{"compound": "PbSiGe6", "space_group": "I-4", "system": "+3% biaxial strain parallel to (001), zero out-of-plane strain", "method": "r²SCAN", "lowest optical-branch frequency at the BZ center (negative for an imaginary mode) [cm^-1]": 66.41}
{"compound": "zinc indium telluride", "space_group": "P-42m", "method": "r²SCAN", "lowest optical-branch frequency at the BZ center (negative for an imaginary mode) [cm^-1]": 44.79}
{"compound": "InAl5As3P3", "space_group": "P3m1", "system": "-3% biaxial strain in the (0001) plane, other dimensions held", "method": "PET-OMAD-S (machine-learned potential)", "lowest optical-branch frequency at the BZ center (negative for an imaginary mode) [cm^-1]": 30.92}
{"compound": "Rb4SiCN4", "space_group": "C2/m", "system": "at the lattice parameters of K4SiCN4", "method": "PBEsol", "lowest optical-branch frequency at the BZ center (negative for an imaginary mode) [cm^-1]": 29.68, "ε∞ (isotropic average)": 3.397, "orientationally averaged refractive index in the long-wavelength limit": 1.843}